DFT results

| crystal | space group | case | theory | cleavage energy E_cl [J m⁻²] |
|---|---|---|---|---|
| Ni5AlSe2 | I4/mmm | sheet, 2 layers | r2SCAN+D3(BJ) | 0.55 |
| monoclinic CaOCl | C2/m, #12 | freestanding sheet, 2 layers | MACE-MPA-0+D3(BJ) (machine-learned potential) | 0.23 |
| monoclinic Hf2SnS5Se | Cm, #8 | freestanding sheet, 2 layers | PET-OMat-S+D3(BJ) (machine-learned potential) | 0.37 |
| WSTe | R3m | sheet, 1 layer | r2SCAN+D3(BJ) | 0.46 |
| monoclinic ThSe2Cl2 | C2/m, #12 | freestanding sheet, 1 layer | PET-MAD-S 1.6+D3(BJ) (machine-learned potential) | 0.24 |
| TiSn3S7Se | Pm | sheet, 1 layer | r2SCAN+D3(BJ) | 0.30 |
| trigonal Ag2TeI6 | P-31m, #162 | freestanding sheet, 2 layers | PET-OMat-S+D3(BJ) (machine-learned potential) | 0.23 |
| CoBr2 | P-3m1 | sheet, 1 layer | rVV10 | 0.30 |